Crystal & Theory & Minimum pitch between two waveguides at 450 nm [nm] \\
\hline
tetragonal SrSnO₃ & MPB, on r2SCAN with the gap of HSE06 & 874 \\